Calculated properties

[HSE06 hybrid DFT] GaIn2As2Sb [P-3m1, no. 164]: density of states within about 0.2 eV of the Fermi level = 0.435 states/eV per atom
[rVV10] Bi2Sb2S2Te3Se [Cm, no. 8]: shear modulus (Hill average) = 19.65 GPa, Young's modulus (Hill average) = 49.60 GPa, highest zone-centre vibration of the computed cell = 215.0 cm⁻¹, energy of mixing from BiSbSTe2 and BiSbSSe2 in the C2/m structure = 11.41 meV/atom, Poisson's ratio (Hill average) = 0.262